DFT results

Formula; Space group; Case; Theory; Remark; Result
orthorhombic YPtSi; Pnma; Hf replacing Y (Hf_Y), 1 of 8 replaced; r²SCAN; -; density of states within about 0.4 eV of the Fermi level 0.352 states/eV per atom
rhombohedral ordered GaP0.25Sb0.75; R3m; Sn replacing Sb (Sn_Sb) (site 2 of 3), 1 of 12 replaced; r²SCAN; -; density of states within about 0.4 eV of the Fermi level 0.118 states/eV per atom
tetragonal BaAg6P2; P4/mmm; neutral Ag-site vacancy (V_Ag) (14-fold site), 36 atoms per supercell; vdW-DF2; doubtful; density of states within about 0.4 eV of the Fermi level 0.270 states/eV per atom
Fe5Al8; I-43m; Sc substituting for Fe (12-fold site), 1 in 10; SCAN; -; "density of states within about 0.4 eV of the Fermi level 0.450 states/eV per atom; spin polarisation near the Fermi level -22.88 %; net spin moment of the cell 17.13 μB; largest spin moment on one atom 2.491 μB"
cubic CoNiAs; F-43m; Cu replacing Co (Cu_Co), 1 of 8 replaced; GGA-PBEsol; -; "density of states within about 0.4 eV of the Fermi level 0.748 states/eV per atom; spin polarisation near the Fermi level 0.84 %; net spin moment of the cell 0.373 μB; largest spin moment on one atom 0.043 μB"
orthorhombic ordered Ti2PdSi1.5Ge0.5; Amm2; -; DFT-LDA; -; "density of states within about 0.4 eV of the Fermi level 0.607 states/eV per atom; energy of mixing from Ti2PdSi2 and Ti2PdGe2 in the P4/mbm structure 2.601 meV/atom"
tetragonal LaIrPdGa2; P4/nmm; -; mBEEF; -; density of states within about 0.4 eV of the Fermi level 0.690 states/eV per atom
monoclinic Sc4BiAs2; P21/m; neutral Sc-site vacancy (V_Sc) (8-fold site), 28 atoms per supercell; v2-sregTM; -; density of states within about 0.4 eV of the Fermi level 0.652 states/eV per atom
rhombohedral Al4Ti3C6; R-3m; neutral Al antisite on the Ti site (Al_Ti) (site 1 of 2), 52 atoms per supercell; GGA-PBEsol; -; density of states within about 0.4 eV of the Fermi level 0.191 states/eV per atom
orthorhombic La2RhGe; Amm2; neutral Rh-site vacancy (V_Rh), 24 atoms per supercell; HSE; -; density of states within about 0.4 eV of the Fermi level 0.566 states/eV per atom
trigonal Ru2RhCo5; P3m1; Fe replacing Ru (Fe_Ru) (site 1 of 2), doped with 25% iron; HSE; -; "density of states within about 0.4 eV of the Fermi level 0.395 states/eV per atom; spin polarisation near the Fermi level -23.45 %; net spin moment of the cell 28.13 μB; largest spin moment on one atom 3.262 μB"
rhombohedral Y8PSe4S3; R-3m; -; TM; -; density of states within about 0.4 eV of the Fermi level 0.388 states/eV per atom
tetragonal WPd2Ag; P4/mmm; neutral Ag-site vacancy (V_Ag), 32 atoms per supercell; DFT-LDA; -; density of states within about 0.4 eV of the Fermi level 0.591 states/eV per atom
tetragonal YIrAl4Si2; P4/mmm; -; GGA-PBEsol; -; density of states within about 0.4 eV of the Fermi level 0.323 states/eV per atom
tetragonal BaPd2P4; I4/mmm; O replacing P (O_P), 1 of 16 replaced; MN15-L; -; density of states within about 0.4 eV of the Fermi level 0.228 states/eV per atom
monoclinic Ga6N3As2Sb; Cm; Fe replacing Ga (Fe_Ga) (site 4 of 6), 1 of 18 replaced; HSE; -; "density of states within about 0.4 eV of the Fermi level 0.041 states/eV per atom; spin polarisation near the Fermi level -11.96 %; net spin moment of the cell 3.822 μB; largest spin moment on one atom 3.312 μB"